First-principles data

C on O's site in a stack of monoclinic HfO2(001) between Ti3AlC(001) electrodes, distance to the outermost electrode plane 1.5 Å, interface 1, neighbours: 2 Hf, 1 Ti, sheet density 7.5×10¹³ cm⁻²; GGA-PBEsol (remark: one site in one model; the defect moves or rebonds away from this site; the oxide holds a little charge at the Fermi level; only its sign was checked against measurements); shift in electron barrier height (positive if the EWF increases): 0.15 eV
amorphous In-Ga-Zn-O (In:Ga:Zn = 1:1:4), O atom (neighbours Ga at 1.85 Å (which has 3 O), Ga at 1.86 Å (4 O), Zn at 2.01 Å (4 O); 3.22 Å from the defect) at an O vacancy holding one H (charge 0; as H on metal; the missing O was bonded to 1 Ga and 2 Zn; nearest metals Ga at 1.8 Å, Zn at 1.9 Å, Zn at 2.1 Å, Zn at 3.2 Å and Zn at 3.2 Å); HSE06 on r²SCAN geometries (remark: a learned potential made the glass; this form is never the stable one in HSE06); atomic s spin population ρs in the PAW sphere: 0.006 electrons; p contribution to the atom's net spin in its projector augmented-wave (PAW) sphere: 0.070 electrons
surface obtained by adding 8.4 Cl atoms per nm² to bare Cu(110), recoil ejection of Cl from the surface, PKA: outermost Cl with 2 Cl–Cu bonds to the surface, direction: outward normal, cell: 0.72 nm², temperature: 0 K; r²SCAN molecular dynamics (remark: this method missed its lab check on differences between elements' cohesive energies); threshold energy for recoil ejection: 3.86 eV; ratio of threshold recoil energy to frozen-atom removal energy: 1.10
bulk MgF2 in P42/mnm, etch reaction MgF2(s) + NH3(g) → MgF2(NH3)(g); rev-vdW-DF2//r²SCAN+rVV10 (remark: only r2SCAN+rVV10 has a lab check's verdict); net reaction energy per atom removed: 2.65 eV
SiBr4 as a crystalline solid, molecular crystal, space group Pa-3, 8 formula units per primitive cell; rev-vdW-DF2 (remark: this method missed its lab check on differences between like compounds; this functional's sublimation energies depend on the pseudopotentials); sublimation energy at 0 K without ZPE: 63.6 kJ mol⁻¹; enthalpy of sublimation at 298 K: 58.7 kJ mol⁻¹; E(unrelaxed isolated molecule) − E(crystal per molecule): 63.7 kJ mol⁻¹; ΔE_relax (isolated molecule, crystal geometry → optimized geometry): -0.1 kJ mol⁻¹
gaseous Ga(NEt2)2⁻, singlet, anion of: bis(diethylamido)gallium; ωB97X-D3(BJ); Hirshfeld charge of the gallium atom: -0.06 e; Hirshfeld charge on each diethylamido ligand: -0.47 e
clean W(110), inhibitor layer of ethanethiol (bound by EtSH → C2H5S* + ½ H2), surface cell area 1.48 nm²; RPBE//r²SCAN+rVV10 (remark: r2SCAN+rVV10 missed its lab check on layers' densities and losses; the full layer's count is a toss-up); reaction energy per newly adsorbed molecule as the surface density rises from 5.4 to 6.1 molecules/nm²: -0.76 eV; reaction energy per newly adsorbed molecule as the surface density rises from 6.1 to 6.7 molecules/nm²: 1.72 eV
gaseous WO(OMe)4; PBE0-D3(BJ); dipole moment: 2.42 D; HOMO energy, E_HOMO: -8.06 eV; computed ΔE_HOMO-LUMO: 6.06 eV; zero point energy: 450.4 kJ mol⁻¹; S°_298: 523 J/(mol K); harmonic frequency of the mode with the highest IR intensity: 567 1/cm
RuH(CO)3⁻ formation through loss of neutral CO in DEA to gaseous RuH(CO)4; B2GP-PLYP-D3(BJ)//ωB97X-D3(BJ) (remark: not checked against measurements); Eth (thermochemical, 0 K): -1.05 eV
Ru growth on Ru(0001) by thermal ALD, half-cycle A: Ru(PF3)5, half-cycle B: CH3CH(CH3)OH, doses: 10 Pa for 2 s then 100 Pa for 10 s, with 5 s purges; a mean-field microkinetic model on rev-vdW-DF2 (worse than guessing on published processes) (remark: this model missed its lab check; no growth of Ru, with solid C favoured; that may be false, as this functional puts deposition too far uphill); net Ru GPC at 100 °C: 0.00 atoms/nm²; net Ru GPC at 200 °C: 0.00 atoms/nm²; net Ru GPC at 300 °C: 0.00 atoms/nm²; net Ru GPC at 400 °C: 0.00 atoms/nm²
amorphous In-Ga-Zn-O (In:Ga:Zn = 4:2:3), O atom (bonded to 2 In and 1 Ga; 3.67 Å from the defect) at interstitial H (charge +1; as a hydroxyl; nearest metals Zn at 2.4 Å, Zn at 2.5 Å, Ga at 2.6 Å, In at 2.7 Å and In at 2.8 Å); r²SCAN (remark: not checked against measurements; a learned potential made the glass; without the cell's charged background, about 0.2 eV higher per unit of positive charge; with the core hole its sign may differ); initial-state O 1s core-level binding energy shift relative to the O average in the defect-free film: -0.30 eV; initial-state ΔBE(O 1s) vs. the same atom without the defect: 0.00 eV
free-standing brookite TiO2 nanosheet with (001) faces and 6 cation layers, (a, b, c) = (9.2, 5.4, 5.1) Å for indexing, 2:1 F-for-O exchange on both faces, 2 O replaced per face per 50 Å² cell; PBEsol on r²SCAN+rVV10 geometries (remark: not checked against measurements); surface energy σ (mean of both faces, relative to the crystal and free HF and H2O at 0 K): -0.1 J m-2; reaction energy ΔEr of the pristine film with HF, releasing H2O, per O replaced by 2 F (negative if favourable): -1.734 eV; abs(E_vac(top face) − E_vac(bottom face)): 0.22 eV
reaction MoO2(acac)2* → MoO2(acac)* + acac* on Mo(110) precovered with 9.1 H per nm², 1.75 nm² cell, acac: acetylacetonate; rev-vdW-DF2 (remark: this method missed its lab check on clean surfaces' barriers; the barrier may be too high, as the path starts above the reactants' lowest state; the path may rise further; only an estimate, as no saddle converged); activation energy from the adsorbed reactant: 1.32 eV; Ea,app (from the gas-phase reactant): -4.28 eV
a shorted capacitor of polar (Pca21) Hf0.5Zr0.5O2 (001) between W(110) electrodes, 8 cation planes thick, ordered alloy, bcc W strained to fit the film, abrupt single-domain model, polarization counted from cubic fluorite, with 1/2 F added for each outermost cation at its top interface, polarized toward the top interface; PBEsol on r²SCAN+rVV10 geometries (remark: not checked against measurements); out-of-plane electric field E_film (negative if opposed to the polarization P): 1.3 MV/cm
ZrNi2 in Fd-3m, r2SCAN-optimized geometry; r²SCAN + SOC + Boltzmann transport with a constant relaxation time (remark: the same calculation in r2SCAN missed its lab check on Hall coefficients for a constant mean free path; the lattice has imaginary phonons at 295 K in one or more functionals; the mean Hall coefficient's sign depends on the scattering that is assumed); ordinary low-field Hall coefficient RH at 295 K (negative for electrons): 2.26 ×10⁻¹⁰ m³/C
In-doped wurtzite AlN with In on 16.7% of cation sites, (0001) film, in-plane biaxial strain +3%, a single quasi-random Al40In8N48 configuration; r²SCAN+rVV10; average Born effective charge of Al perpendicular to the c axis: 2.57 e; average Born effective charge of Al, ∥ c: 2.72 e; average Born effective charge of In perpendicular to the c axis: 2.67 e; average Born effective charge of In, ∥ c: 2.99 e; average Born effective charge of N perpendicular to the c axis: -2.59 e; average Born effective charge of N, ∥ c: -2.77 e